Li3Ag2AuGa6O12 (P-31m) by DFT (r2SCAN) → bulk elastic modulus 149 GPa
Co3NiPt5 (C2) by DFT (r2SCAN) → bulk elastic modulus 231 GPa
MgPd2Ga (Fm-3m) by DFT (r2SCAN) → bulk elastic modulus 135 GPa
Tl2Cd2GaTa3O14 (C2/m) by r²SCAN+rVV10 → bulk elastic modulus 178 GPa
Sm2Ta2O7Cl2 (C2/m) by DFT (r2SCAN) → bulk elastic modulus 142 GPa
Co5GaSb2 (P63mc) by DFT (r2SCAN) → bulk elastic modulus 131 GPa
YHf2O5Cl (P21/c) by r²SCAN+rVV10 → bulk elastic modulus 84 GPa
LiZnFeMo3O8 (R3m) by DFT (r2SCAN) → bulk elastic modulus 188 GPa
Lu2TaSnC2 (P63/mmc) by DFT (r2SCAN) → bulk elastic modulus 141 GPa
Na2Sc5AlSn2O2 (I4/mmm) by DFT (r2SCAN) → bulk elastic modulus 55 GPa
Hf8Si8PSe3S4 (P4mm) by DFT (r2SCAN) → bulk elastic modulus 133 GPa
La2YO3 (P-3m1) by DFT (r2SCAN) → bulk elastic modulus 135 GPa
Bi6UO12 (R-3) by DFT (r2SCAN) → bulk elastic modulus 55 GPa
Ti6Hg2O3 (P-3m1) by DFT (r2SCAN) → bulk elastic modulus 153 GPa
Lu3ThV4O12 (Pm) by DFT (r2SCAN) → bulk elastic modulus 195 GPa
SrCaYTaO6 (P-1) by DFT (r2SCAN) → bulk elastic modulus 152 GPa
ordered Zr0.5Ti2.5N2 (C2/m) by DFT (r2SCAN) → bulk elastic modulus 212 GPa
PdTe3 (P-3m1) by DFT (r2SCAN) → bulk elastic modulus 43 GPa
LiF2 (Pnnm) by r²SCAN+rVV10 → bulk elastic modulus 57 GPa
BaBe13 (P-6) by DFT (r2SCAN) → bulk elastic modulus 68 GPa
KSrAuTe (P4/mmm) by r²SCAN+rVV10 → bulk elastic modulus 26 GPa
NiBe3 (Fm-3m) by DFT (r2SCAN) → bulk elastic modulus 161 GPa
RaPdSi (Pnma) by DFT (r2SCAN) → bulk elastic modulus 43 GPa
Cs3Ti12N16 (R-3m) by DFT (r2SCAN) → bulk elastic modulus 135 GPa
NbNi5Zn2Sb2 (I4/mmm) by DFT (r2SCAN) → bulk elastic modulus 129 GPa
Ti2GaGe2Sb (Cmcm) by DFT (r2SCAN) → bulk elastic modulus 111 GPa
TaMo3Se2S6 (Pmm2) by r²SCAN+rVV10 → bulk elastic modulus 57 GPa
Ag6PtF12 (R-3) by DFT (r2SCAN) → bulk elastic modulus 63 GPa
Sr2RhSn (Amm2) by DFT (r2SCAN) → bulk elastic modulus 35 GPa
Ca2AlSbO6 (P21/c) by DFT (r2SCAN) → bulk elastic modulus 183 GPa
Bi2ZnTiMoO9 (Cm) by r²SCAN+rVV10 → bulk elastic modulus 101 GPa
HgWSe2 (P63/mmc) by r²SCAN+rVV10 → bulk elastic modulus 44 GPa